{"compound": "Li2 O4 Pb1 Rb2", "space_group": "C2/m, monoclinic", "method": "MACE-MPA-0 (machine-learned potential)", "heat of formation [eV/atom]": -1.53}
{"compound": "Cl1 Mg1 S2 Sb1", "space_group": "C2/m, monoclinic", "method": "GGA-PBEsol", "bulk modulus [GPa]": 38}